DFT results

The (01-18) facet of rhombohedral Ti2BO [R-3m, No. 166] was studied in r2SCAN meta-GGA, where its workfunction equals 3.37 eV.
rhombohedral Sc5SeS4 [R-3m, No. 166] was studied in r2SCAN+rVV10, where its mass density equals 3.98 g cm⁻³, its ΔE vs. competing phases equals 33 meV atom⁻¹, its cohesive energy (E_coh) equals 5.70 eV/atom and its electronic DOS g(EF) equals 0.57 per eV per atom.
trigonal CsCa2NH2 [P-3m1, No. 164] was studied in G0W0 from r2SCAN (with r2SCAN's spin-orbit coupling added), where its calculated G0W0+SOC direct band gap equals 1.85 eV and its calculated offset of the smallest direct gap above the band gap in G0W0 with SOC equals 0.00 eV.
SrWO4 [P21/c] was studied in r2SCAN+rVV10, where its net magnetization equals 0.00 Bohr magnetons per atom.
Within r2SCAN meta-GGA, a neutral N vacancy in CaMgHf2N4 [R-3m] (N-rich) is found to have an energy of formation of 3.66 eV.
Within r2SCAN meta-GGA, the (113) surface of Ac3Cu4Si4 [P-4m2] is found to have a surface energy of 1.15 J/m2.
rhombohedral SrAg4Sb2 [R-3m, No. 166] was studied in DFT (PBEsol), where its bulk modulus equals 62 GPa.
MgZr3Al3 [P-6m2] was studied in r2SCAN meta-GGA, where its net magnetization equals 0.00 Bohr magnetons per atom.
Within r2SCAN meta-GGA, hexagonal Ti3Mo2GeC4 [P63/mmc, No. 194] is found to have a shear modulus G of 139 GPa and an E of 351 GPa.
A neutral missing Al atom (v_Al) in tetragonal Al2GeTe [I-42d, No. 122] (Al-rich) was studied in r2SCAN+rVV10, where its energy of formation equals 2.44 eV.
triclinic RbAlAs2S5 [P1, No. 1] was studied in r2SCAN meta-GGA, where its mass density equals 2.91 g cm⁻³, its ΔE vs. competing phases equals 1 meV atom⁻¹ and its cohesive energy (E_coh) equals 3.53 eV/atom.
orthorhombic Y3NiSn2 [Pnma, No. 62] was studied in r2SCAN meta-GGA, where its bulk modulus equals 71 GPa.
Within r2SCAN meta-GGA, rhombohedral Rb2Ni9In11 [R-3m, No. 166] is found to have a bulk modulus of 35 GPa.
orthorhombic AlAmN2 [Fdd2, No. 43] was studied in r2SCAN meta-GGA, where its E_f equals -1.20 eV/atom.
triclinic EuMg3(BF4)8 [P-1, No. 2] (anion: F) was studied in r2SCAN+rVV10, where its hydrolysis reaction energy ΔE for HF generation equals 0.06 eV per H₂O.
Within r2SCAN+rVV10, the (112) facet of tetragonal BaSnAs2 [I-42d, No. 122] (remark: may be polar) is found to have a surface energy of 0.67 J/m2.